β-Ga2O3 (010), clean surface, reaction Ga(OCH3)* + CH3OH(g) → Ga(OCH3)2* + H* (on O) at a top Ga atom (originally bonded to 3 O), periodic surface cell, 1.37 nm² in area by ωB97M-V//r²SCAN+rVV10 (remark: not checked against measurements; the surface is metastable, as it has a lower form) => ligand uptake energy (negative = exothermic) -2.81 eV